DFT results

We ran r2SCAN, with independent particles on NdDyNi3P3O [No. 129] (gap: HSE06, wavelength: 193, period: 100, width: 30, height: 150) and found that its n_film(193 nm) is 2.33 and its imaginary part of the film's refractive index at 193 nm is 1.40.